## zinc-blende GaAs (space group F-43m), B on Ga's site next to a vacancy of As, net spin 0 μB at charge +3 and 1 μB at charge +2
r²SCAN results
remark: one charge is never the lowest (negative U); such values missed their lab check
FWHM at 0 K of the luminescence from electron capture by a centre of charge +3: 0.08 eV

## rutile SnO2 (space group P42/mnm), Pd on Sn's site, charge -1, spin 1/2, about C2h symmetry, nucleus: Pd with 6 O at 2.03 to 2.19 Å, part of the defect and with the most spin
r2SCAN on HSE06 geometries results
site spin magnetisation (Voronoi-cell integration): 0.640 electrons

## InSb (space group F-43m), O on Sb's site at the intrinsic stacking fault on (111), charge +1, relative to its site in the bulk on the polar fault's lower-energy side
HSE06 on r2SCAN geometries (VASP) results
remark: not checked against measurements; the reference site may not be converged; uncertain by about 0.005 eV from the potential step across the fault
relative defect energy ΔE at a hexagonal (h) site 0.5 Å from the fault mid-plane towards the anion-polar face: -0.065 eV
site energy ΔE in a hexagonal (h) stacking environment, 3.3 Å from the centre of the planar defect towards the cation-terminated face: -0.048 eV

## interfacial Mg in the Ir(111)/Ti-TiN(111) coincidence interface (Ti-terminated TiN), A = 1.02 nm² per solute, coincidence lattice of 16:13 surface meshes, azimuthal rotation 13.9°, TiN strained by 0.8% and 0.8%
r²SCAN results
remark: not checked against measurements; an idealized interface, with no sites tried inside the TiN; the conductor would break within itself first
E$_{seg}$,FS (solute, bulk Ir substitutional site to Ir fracture surface, negative if bound): -0.95 eV

## the reaction HCHO* → CH2* + O* on Ir(111) precovered with 2.9 PF3 per nm², 1.03 nm² cell
optB88-vdW//rev-vdW-DF2 results
remark: the same calculation in rev-vdW-DF2 missed its lab check on clean surfaces' barriers; any barrier to entering the layer is left out
E$_{TS}$ − E(gas-phase reactant): -0.07 eV

## ZnS (space group F$\bar{4}$3m), sheared along [11$\bar{2}$] on (111), cell otherwise free to relax
r²SCAN results
true (Cauchy) shear stress when sheared by 1.4%: 0.36 GPa
true (Cauchy) shear stress when sheared by 3.5%: 0.88 GPa
true (Cauchy) shear stress when sheared by 7%: 1.66 GPa
true (Cauchy) shear stress when sheared by 10.5%: 2.32 GPa
true (Cauchy) shear stress when sheared by 14%: 2.90 GPa
true (Cauchy) shear stress when sheared by 17.5%: 3.37 GPa

## W on Si's site near the interface of SiO2 on Si3N4, 1.2 Å into the amorphous SiO2 from interface 2, at a site bonded to 1 N + 3 O
TASK results
remark: one site in one model; the same calculation in HSE06 missed its lab check
+1/0 trap level above the valence band edge of amorphous Si$_3$N$_4$: 1.27 eV

## Mo (space group Im$\bar{3}$m), periodically ordered alloy containing 1 Mn_Mo per 16 Mo lattice sites, Mo$_{15}$Mn cell in Pm-3m, no net charge, uniaxial-stress tension in [100], other stress components zero
RPBE results
tensile Cauchy stress σ at a strain of 12.5%: 24.3 GPa
tensile Cauchy stress σ at a strain of 15%: 23.4 GPa

## α-quartz SiO$_2$ (space group P3$_2$21), Ga-for-Si substitution paired with Cu at an interstitial site, charge state 0
r²SCAN results
remark: such values missed their lab check
initial-state E$_B$(defective) − E$_B$(pristine) for O 1s, averaged over 2 atoms 1.4 Å from the defect center: -0.12 eV
ΔE$_B$(O 1s) w.r.t. perfect bulk (initial-state approx., 1 atom, 2.7 Å from defect center): -0.84 eV
ΔE$_B$(Si 2p) w.r.t. perfect bulk (initial-state approx., 1 atom, 2.7 Å from defect center): -0.19 eV
ΔE$_B$(Si 2p) w.r.t. perfect bulk (initial-state approx., 1 atom, 2.8 Å from defect center): -0.20 eV
ΔE$_B$(O 1s) w.r.t. perfect bulk (initial-state approx., 1 atom, 2.9 Å from defect center): -0.81 eV
ΔE$_B$(O 1s) w.r.t. perfect bulk (initial-state approx., 1 atom, 3.3 Å from defect center): 1.19 eV

## amorphous In-Ga-Zn-O (In:Ga:Zn = 1:1:4), O atom (bonded to 2 Ga and 1 Zn; 2.69 Å from the defect) at an O vacancy (charge 0; the missing O was bonded to 2 Ga and 2 Zn; nearest metals Ga at 1.5 Å, Ga at 1.6 Å, Zn at 2.5 Å, Zn at 2.8 Å and Zn at 3.3 Å)
r²SCAN results
remark: such values missed their lab check; a learned potential made the glass; includes a lasting rearrangement of the glass
¹⁷O quadrupolar coupling constant C_Q: 5.80 MHz
quadrupolar asymmetry parameter η$_Q$: 0.16

## intermediate of the gas-phase silylation Pt(acac)2 + SiH2Cl2 → Pt(SiHCl2)(acac) + Hacac, singlet, whose only reacting bonds are the old Pt-O and the new Pt-Si; Hacac: acetylacetone (enol), acac: acetylacetonate
ωB97X-D3(BJ) results
distance between the H and O atoms that become bonded in the reaction: 2.48 Å
Mayer bond order of the new H–O bond made by the reaction: 0.00

## non-crystalline In-Ga oxide of metal composition In:Ga = 3:1, In atom (bonded to 6 O at 2.09 to 2.25 Å) (the lower in coupling of 2 such), pristine, quenched model 6
r2SCAN with semicore states results
remark: such values missed their lab check, which had only other elements; a learned potential made the glass
¹¹⁵In NQCC (C_Q): -127 MHz